{"compound": "monoclinic InAlTeS2", "space_group": "Cm", "method": "r2SCAN+D3(BJ)", "E_form [eV per atom]": -0.82}
{"compound": "orthorhombic gold zinc indium antimonide (Au7ZnIn2Sb2)", "space_group": "Fmmm", "system": "Cu(Au) (6-fold site), 1 out of 14", "method": "r2SCAN+rVV10", "near-Fermi-level density of states (DOS, window half-width ≈ 0.4 eV) [states/eV per atom]": 0.345}
{"compound": "Ni3In", "space_group": "P63/mmc", "system": "Pt substituting for Ni, 1 in 18", "method": "HSE", "remark": "doubtful: the cells may differ in a second way, such as a distortion that only some of them made, so their differences needn't come from the stated change", "ΔE_sub [eV]": -1.45}
{"compound": "orthorhombic scandium silver zirconium selenide (ScAgZrSe4)", "space_group": "Imma", "system": "N(Se) (next to 1 Ag, 2 Sc and 1 Zr), 1 out of 32", "method": "r²SCAN", "length of lattice vector a [Å]": 7.886, "b [Å]": 7.880, "c-axis length [Å]": 11.18, "mean dopant–neighbour distance over the 4 closest atoms [Å]": 2.138, "per-atom volume change ΔV/V_0 [%]": -1.950}